Simulation summary

Q: What does HSE06 hybrid DFT give for monoclinic (P21/c) HfO2 with Sr on 3.12% of the cation sites and W on 3.12% of the cation sites (stress-free, one quasi-random Hf30SrWO64 cell) (remark: not checked against measurements)?
A: The mean optical permittivity is 4.30.

Task: estimate the DFT-LDA result for La-V co-doped m-Hf0.5Zr0.5O2 (P21/c), 9.38 cat% La and 9.38 cat% V (zero pressure, one Hf13Zr13La3V3O64 SQS) (remark: not checked against measurements).
Answer: mean optical permittivity 5.55

Task: estimate the DFT (PBEsol) result for non-centrosymmetric orthorhombic Pca21 HfO2 with S on 6.25% of the anion positions (Hf32O60S4 periodic cell, no epitaxial constraint, relaxed lattice) (remark: not checked against measurements).
Answer: mean optical permittivity 5.62

Task: estimate the r2SCAN+rVV10 result for vacancy-compensated HfO2:Y (space group P42/nmc, 6.25 at.% Y on a cation basis, 1.56% of O sites empty, dopants successively filling neighboring cation planes ⊥ b of the polar phase) (Hf30Y2O63 periodic cell, no epitaxial constraint, relaxed lattice) (remark: not checked against measurements; the tetragonal cell is distorted, and is tetragonal only on average; the cell is held, and may deform if free).
Answer: mean optical permittivity 4.69